Computed values

Q: What does r2SCAN with HSE06 band edges give for VNi3 on a GaP (001) substrate (remark: this method failed its lab check)?
A: The n-type barrier height is 1.28 eV and the p-type barrier height is 0.96 eV.

Task: estimate the r2SCAN+rVV10 with HSE06 band edges result for a P63/mmc Ru (10-10) contact to F-43m SiC (110) (remark: this method failed a lab check: a barrier's change between two metals on one substrate).
Answer: n-type barrier height 0.77 eV and p-type barrier height 1.45 eV

Q: What does r2SCAN+rVV10 with HSE06 band edges give for the P-4m2 AlGaAs2 (100) [zincblende (110)]/R-3 NaBiO3 (0001) heterojunction?
A: The valence band lineup (AlGaAs2 measured from NaBiO3) is 2.11 eV and the conduction band lineup (AlGaAs2 measured from NaBiO3) is 1.22 eV.

Q: What does r2SCAN with HSE06 band edges give for LaSi2 on an InAlAs2 (110) substrate (remark: this method failed a lab check: a barrier's change between two contacts on one III–V crystal; this method failed a lab check: a barrier's change between two nitrides or other such compounds on Si or Ge)?
A: The n-type barrier height is 0.33 eV and the p-type barrier height is 1.03 eV.

Q: What does r2SCAN+rVV10 give for I4/mcm W2B (001)/I-4 Cu2ZnSnS4 (100) (remark: this method failed a lab check: work of separation)?
A: The W_sep is 3.13 J/m^2.

Q: What does r2SCAN+rVV10 with HSE06 band edges give for the F-43m ZnS (110)/Pnnm RuAs2 (010) heterojunction?
A: The valence band lineup (ZnS measured from RuAs2) is -0.60 eV and the conduction band lineup (ZnS measured from RuAs2) is 1.80 eV.

Q: What does r2SCAN meta-GGA give for ZrNi2Si2 on an α-Ga2O3 (0001) substrate?
A: The γ_int is -1.93 J/m^2.

Q: What does r2SCAN+rVV10 with HSE06 band edges give for F-43m AlP(110) on Fm-3m Ba2MgWO6(110)?
A: The valence band lineup (AlP measured from Ba2MgWO6) is 2.23 eV and the conduction band lineup (AlP measured from Ba2MgWO6) is 0.21 eV.